Calculations on PbCu2O3 [C2/c] with r2SCAN+U yield a calculated smallest direct band-gap energy Eg,dir of 1.58 eV.
Calculations on ordered YIn₀.₂₅Al₀.₇₅ [P4/mmm] with r2SCAN yield a V/N of 24 A^3/atom.
Calculations on CuMo₂F₈ [P2/m] with r2SCAN+U yield a density of 4.34 g/cm^3 and a formation energy with respect to competing phases of 78 meV per atom.
With r2SCAN, we obtain for Ca₃Fe₂B₄C₄AsP [Aea2] a density of 3.72 g/cm^3, a formation energy with respect to competing phases of 46 meV per atom, an energy of cohesion of 5.66 eV per atom and a density of states at the Fermi level of 0.04 per eV per atom.